First-principles data

Crystal	System	Theory	Remark	Infrared intensity I⊥ (per cell, field perpendicular to the surface plane) [km/mol]
AlN(10-10), with one OH on each top Al and one H on each top N	band of the antisymmetric C-H stretch of CH3 bonded to Si (6 modes per cell) at the reacting site after the step O-H* + SiMe3(NMe2) → O-SiMe3* + HNMe2, 0.9 nm² cell	PBEsol	not checked against measurements; the product may have lower forms	11
α-cristobalite SiO2(101) with 4.9 single silanols per nm²	band of the bend of CH bonded to two C and Ru (the 3rd highest in wavenumber of 3 such; 5 modes per cell) at the reacting site before the step O-Ru(EtCp)* + N2H4 → O-Ru(NHNH2)* + EtCpH (earlier: Ru(EtCp)(dmpd) binds at O-H and loses dmpd as Hdmpd; dmpd = 2,4-dimethylpentadienyl), 1.6 nm² cell	r2SCAN+rVV10	not checked against measurements	45